We ran r²SCAN+rVV10 on monoclinic AlScIn₂N₄ (space group Cm) (+2% uniaxial strain along [100], other dimensions held) and found that its electron effective mass is 0.20 electron masses.
We ran PBEsol on BaSnHf2O6 (space group P4/mmm) (remark: doubtful) and found that its electron effective mass is 0.83 electron masses.
When Pb2HfTiO6 (space group P4/mmm) is calculated with LDA+U (remark: doubtful), the electron effective mass is 0.79 electron masses.
When monoclinic Ta₂YLaO₈ (space group P2) (+1.5% shear strain between [010] and [100]) is calculated with vdW-DF-cx, the electron effective mass is 1.76 electron masses.
We ran PBEsol on tetragonal AlInSb₂ (space group P4̄m2) (+1% uniaxial strain along [100]) and found that its electron effective mass is 0.04 electron masses.
When orthorhombic TiHfSr₂O₆ (space group Amm2) is calculated with PBEsol, the electron effective mass is 2.92 electron masses.
When orthorhombic Cd₃MgS₂Se₂ (space group Amm2) (-2.4% biaxial strain in the (010) plane) is calculated with r2SCAN, the electron effective mass is 0.16 electron masses.
We ran PBEsol on trigonal GeHfO₄ (space group P3̄m1) (P3m1 order with 38% unlike pairs) and found that its electron effective mass is 0.45 electron masses.
When rhombohedral Zn₂Cd₂MgS₅ (space group R3m) (at 6 GPa) is calculated with WC, the electron effective mass is 0.18 electron masses.
When monoclinic KCsGe₂Br₆ (space group Pm) (-1% uniaxial strain along [100]) is calculated with r2SCAN, the electron effective mass is 0.58 electron masses.
We ran PBEsol on cubic Pb₂SSe (space group Fd3̄m) and found that its electron effective mass is 0.13 electron masses.
When rhombohedral Mg₂PbI₆ (space group R3m) (-0.8% uniaxial strain along [0001]) is calculated with LDA, the electron effective mass is 0.48 electron masses.